Simulation summary

AlB5N6 (space group P-62m) | rVV10 (remark: doubtful: the cell and its end members may not have kept one structure) | excess enthalpy over a mechanical mixture of P-6m2 BN and P-6m2 AlN: 155.1 meV atom⁻¹